Simulation summary

formula & case & functional & remark & Hill bulk modulus [GPa] & Hill shear modulus [GPa] \\
\hline
monoclinic (P21/c) HfO2 with La on 6.25% of the cation sites and V on 6.25% of the cation sites & stress-free, one quasi-random Hf28La2V2O64 cell & r2SCAN+rVV10 & not checked against measurements & 193 & 78 \\
polar orthorhombic (Pca21) HfO$_{2}$ with K on 6.25% of the cation sites and compensating vacancies on 4.69% of the O sites & cell and ions relaxed to zero stress, single Hf$_{30}$K$_{2}$O$_{61}$ SQS cell & r2SCAN+rVV10 & not checked against measurements; the polar phase is strongly distorted & 199 & 93 \\
(Al, Mo) co-doped monoclinic HfO$_{2}$ (P21/c) with 6.25% Al and 3.12% Mo on the cation sites & cell and ions relaxed to zero stress, single Hf$_{29}$Al$_{2}$MoO$_{64}$ SQS cell & r2SCAN+rVV10 & not checked against measurements & 198 & 95 \\
monoclinic (P21/c) HfO2 with Ca on 3.12% of the cation sites and W on 3.12% of the cation sites & stress-free, one quasi-random Hf30CaWO64 cell & r2SCAN+rVV10 & not checked against measurements & 180 & 101 \\
polar o-ZrO$_{2}$ co-doped on the cation sublattice with Mg (6.25%) and Mo (6.25%) & cell and ions relaxed to zero stress, single Zr$_{28}$Mg$_{2}$Mo$_{2}$O$_{64}$ SQS cell & r2SCAN+rVV10 & not checked against measurements & 182 & 98 \\
polar o-HfO$_{2}$ (Pca21) with 12.5% La on the cation sublattice, 3.12% compensating vacancies on the O sublattice and sequential dopant filling of neighboring cation planes normal to the a axis & no applied stress or strain, modeled with a Hf$_{28}$La$_{4}$O$_{62}$ cell & LDA & not checked against measurements & 214 & 93 \\
S-for-anion substituted Pca21 ZrO$_{2}$, 1.56% of the anion sites & no applied stress or strain, modeled with a Zr$_{32}$O$_{63}$S cell & r2SCAN & not checked against measurements & 199 & 103 \\